At the PBEsol on HSE06 geometries level, S incorporated on the N sublattice paired with O incorporated on the N sublattice in wurtzite AlN (charge +1, spin 1/2, about C1 symmetry, nucleus: Al with 2 N at 1.86 to 1.87 Å, 1 O at 1.97 Å and 1 S at 2.28 Å, with the most spin) (remark: this charge is never the stable one; the isotropic part lacks core polarization) shows an isotropic ²⁷Al HFCC of 390 MHz and an axial part b of the aluminum-27 hyperfine interaction (A∥ = A$_{iso}$ + 2b) of 26.1 MHz.